Calculated properties

Task: estimate the r²SCAN+U result for rubidium uranium fluoride (RbUF5) (space group P2_1/c).
Answer: energy above hull 0.0 meV/atom and density 6.06 g/cm³